We ran HSE06@PBE on Ga₃P₂As in P3m1 (+4.5% shear, axes [11-20] and [0001]) and found that its calculated minimum vertical band gap is 1.988 eV.

We ran PBE on PbSiC₂ in R3m and found that its calculated minimum vertical band gap is 0.669 eV.